At the r2SCAN+rVV10 shifted to the HSE06 gap level, trigonal Sr2TeAt2 [P-3m1] shows a refractive index for 589 nm light polarised normal to the c axis of 2.26 and a refractive index for 589 nm light polarised parallel to the c-axis of 2.25.

According to r2SCAN shifted to the HSE06 gap, CsRuH2F8 [C2/m] has a real part of the refractive index at 589 nm with the electric field 4° off the a axis of 1.51, a n(589 nm, E nearly ⊥ ac) of 1.53 and a refractive index at 589 nm normal to the ab plane of 1.57.

At the r2SCAN+U shifted to the HSE06 gap level, rhombohedral SnMn2PbO6 [R3] shows a refractive index for 589 nm light polarised normal to the c axis of 3.36 and a refractive index for 589 nm light polarised parallel to the c-axis of 3.17.

According to r2SCAN+rVV10 shifted to the HSE06 gap, orthorhombic SnScCuTe3 [Pnma] has an index of refraction along a at a wavelength of 589 nm of 5.61, an index of refraction for b-polarized light (589 nm) of 6.33 and a refractive index for 589 nm light polarised parallel to the c-axis of 5.69.